Ga substituted at the Ni position in non-crystalline Ni₅₅W₄₅, site-averaged; PBEsol on r2SCAN geometries (remark: not checked against measurements; a learned potential made the glass; some hops end in hardly any well; only 2 sites gave a value; sites were chosen for an easy hop of the host's atom); energy barrier for hopping into an adjacent Ni vacancy 0.88 eV